DFT results

Within rev-vdW-DF2, the band of the rock of CH3 bonded to C (mixed with the antisymmetric N-C stretch of CH3 bonded to N; the highest in wavenumber of 4 such; one mode per cell) at the reacting site after the step O-H* + Mo(NtBu)2(NMe2)2 → O-Mo(NtBu)2(NMe2)* + HNMe2 on α-cristobalite SiO2(101) with 4.9 single silanols per nm² (1.6 nm² cell) (remark: not checked against measurements; the product may have lower forms) is found to have an infrared intensity (per cell, field normal to the surface) of 0.3 km/mol.
The band of the symmetric B-H stretch of BH2 bonded to two Ge (one mode per cell) at the reacting site after the step B2H6(g) → BH3* + BH3(g) (at the two atoms of one dimer (bare Ge and bare Ge)) on otherwise H-covered Si(001)-2×1, with its top layer of Ge (2.4 nm² cell) was studied in PBEsol (remark: not checked against measurements; the product may have lower forms), where its infrared intensity (per cell, field normal to the surface) equals 17 km/mol.